Simulation summary

When ordered Ta0.5Nb0.5Mo2 [P-3m1] is calculated with DFT-HSE06, the volume per atom is 16 Å^3/atom.